Ga₇Te₁₀(011̄2) [R32] deposited on AgTaF₆(001) [P4₂/mcm] / r2SCAN+rVV10 with HSE06 band edges / VBM of Ga₇Te₁₀ relative to AgTaF₆: 2.40 eV / CBM of Ga₇Te₁₀ relative to AgTaF₆: -1.31 eV
GaAs(110) [F4̄3m] deposited on ZnSnAs₂(110) [I4̄2d] / r2SCAN+rVV10 with dielectric-dependent hybrid r2SCAN band edges (remark: not checked against measurements) / VBM of GaAs relative to ZnSnAs₂: -0.16 eV / CBM of GaAs relative to ZnSnAs₂: 0.57 eV
K₃OI(110) [Pm3̄m] deposited on YF₃(010) [Pnma] / r2SCAN+rVV10 with HSE06 band edges / VBM of K₃OI relative to YF₃: 8.06 eV / CBM of K₃OI relative to YF₃: 0.10 eV
Sb₂S₃(101) [Pnma] deposited on RbErS₂(101̄1) [R3̄m] / r2SCAN+rVV10 with HSE06 band edges (remark: 4f levels left out) / VBM of Sb₂S₃ relative to RbErS₂: 0.23 eV / CBM of Sb₂S₃ relative to RbErS₂: -1.15 eV
Cu₃TaS₄(110) [P4̄3m] deposited on BiAlO₃(112̄0) [R3c] / r2SCAN+rVV10 with HSE06 band edges / VBM of Cu₃TaS₄ relative to BiAlO₃: 1.61 eV
Pa-3 RuS2(100) on R-3m NaLuS2(10-14) / r2SCAN+rVV10 with HSE06 band edges / VBM of RuS₂ relative to NaLuS₂: 0.62 eV / CBM of RuS₂ relative to NaLuS₂: -0.88 eV
ZnSiAs₂(101) [I4̄2d] deposited on CuGaSe₂(101) [I4̄2d], coincidence cell 2 / DFT-HSE06 (remark: this method missed its lab check) / VBM of ZnSiAs₂ relative to CuGaSe₂: 0.57 eV / CBM of ZnSiAs₂ relative to CuGaSe₂: 0.89 eV
P4/mmm K2PtCl4(100) on I222 Ag2BaSnS4(010) / r2SCAN+rVV10 with HSE06 band edges / VBM of K₂PtCl₄ relative to Ag₂BaSnS₄: 0.01 eV / CBM of K₂PtCl₄ relative to Ag₂BaSnS₄: 1.76 eV